Computed values

rev-vdW-DF2 gives CuS (F4̄3m) a D(E) averaged from about 0.2 eV below to about 0.2 eV above EF of 0.831 states/eV per atom, an avg. Fermi velocity vF of 4.885 10⁵ m/s and an energy relative to the P63/mmc phase of 15.79 meV atom⁻¹. PBEsol+SOC gives AgTa (Cmmm) a D(E) averaged from about 0.2 eV below to about 0.2 eV above EF of 0.666 states/eV per atom and an avg. Fermi velocity vF of 5.444 10⁵ m/s. GGA-PBEsol gives PtRhO₄ (Cmmm) a D(E) averaged from about 0.2 eV below to about 0.2 eV above EF of 0.653 states/eV per atom. LAK predicts that CuPt-ordered In₂AsSb (R3m) (remark: doubtful) has a D(E) averaged from about 0.2 eV below to about 0.2 eV above EF of 0.009 states/eV per atom. r²SCAN predicts that NbRu2Al (Fm-3m) has a D(E) averaged from about 0.2 eV below to about 0.2 eV above EF of 0.041 states/eV per atom. GGA-PBEsol gives NiTiSi₂ (P4/mmm) (+1.5% biaxial strain in (010), no Poisson relaxation) a D(E) averaged from about 0.2 eV below to about 0.2 eV above EF of 0.503 states/eV per atom and an avg. Fermi velocity vF of 4.137 10⁵ m/s. GGA-PBEsol gives PtAl4 (Ccce) a D(E) averaged from about 0.2 eV below to about 0.2 eV above EF of 0.383 states/eV per atom. GGA-PBE gives NiHfGe₂ (Pmn2₁) (-2.4% uniaxial deformation along [001]) a D(E) averaged from about 0.2 eV below to about 0.2 eV above EF of 0.373 states/eV per atom. GGA-PBEsol gives ZrHf₂C₃ (I4/mmm) a D(E) averaged from about 0.2 eV below to about 0.2 eV above EF of 0.139 states/eV per atom. RPBE gives Ag₂NiPd (Pmmm) (-0.8% (010) biaxial strain) (remark: doubtful) a D(E) averaged from about 0.2 eV below to about 0.2 eV above EF of 0.965 states/eV per atom and a spin polarization near EF of -57.97 %. GGA-PBE gives MoTi₃N₂ (Imm2) (-3% biaxial strain in (001), no Poisson relaxation) a D(E) averaged from about 0.2 eV below to about 0.2 eV above EF of 0.634 states/eV per atom, a strain energy Es of 40.53 meV atom⁻¹ and a mean biaxial stress (tension positive) of -18.93 GPa. GGA-PBE predicts that VHfGe₂ (R3̄m) has a D(E) averaged from about 0.2 eV below to about 0.2 eV above EF of 0.684 states/eV per atom, an avg. Fermi velocity vF of 2.564 10⁵ m/s, a spin polarization near EF of 35.01 %, a maximum local spin moment of 0.766 μ_B, a direction-averaged ωp of 3.063 eV and a ħω_p,ab of 3.040 eV.